Crystal, System, Theory, Remark, Result
clean AlN(10-10) surface, "etch step *AlCl + Cl2(g) → *AlCl-Cl + Cl (on 1 Al), where Cl is shared with Al (Cl2 splitting its Cl-Cl bond; once the site has reacted with 1 Cl2), 0.93 nm² surface cell", HSE06-D3(BJ)//r2SCAN+rVV10, not checked against measurements; its electronic state is in doubt; the product is barely a minimum, energy of reaction (infinitely separated reactants to product) -2.92 eV
otherwise clean GaN(10-10), "reaction Cl* + H* → HCl(g) (recombinative desorption) at two top atoms that face each other across a trough (Ga-Cl and N-H), 1.32 nm² cell", HSE06-D3(BJ)//r2SCAN+rVV10, not checked against measurements, energy of reaction to the separated products 2.95 eV